- BiSb2Te3 in P-3m1: rev-vdW-DF2 lattice constant a 4.378 Å, cell length c 24.00 Å, ρ_calc 6.966 g cm⁻³, average nearest-neighbor distance ⟨dNN⟩ 3.066 Å